First-principles data

Crystal & Symmetry & System & Functional & Remark & Result & measured \\
\hline
Ag & Fm-3m & neutral Ag vacancy, 27-atom cell & GGA-PBEsol & - & average outward displacement of the defect's nearest neighbors -0.032 Å; maximum host-atom displacement Δr$_{max}$ 0.032 Å & - \\
C$_2$Hf$_4$N$_4$NbZr & Amm2 & - & GGA-PBEsol & - & mean density of states in a window of roughly ±0.4 eV centred on E$_F$ 0.276 states/eV per atom; mixing energy relative to Hf$_2$ZrCN$_2$ and Hf$_2$NbCN$_2$ in the I4mm structure -0.032 meV per atom & - \\
Cd$_4$O$_8$SiSn & P2/m & - & PBEsol+D3 & doubtful: it includes the strain energy of another functional's geometry & mixing energy relative to Cd$_2$SnO$_4$ and Cd$_2$SiO$_4$ in the Pbam structure 23.42 meV per atom & - \\
antimony triselenide (Sb$_2$Se$_3$) & Pnma & - & PBE+D3(BJ) & - & heat of formation -0.27 eV per atom & formation enthalpy = -30.5 kcal/mol (298 K, high-temperature calorimetry) \\